Within MACE-MPA-0 (machine-learned potential), the (001) face of K2NiF4-type PbBa2O4 (6.7 Å thick film) is found to have a surface energy per unit area of 0.6 J/m2.

tetragonal TaCrO4 (I41md, No. 109) was studied in r²SCAN, where its volume equals 11 Å3/atom.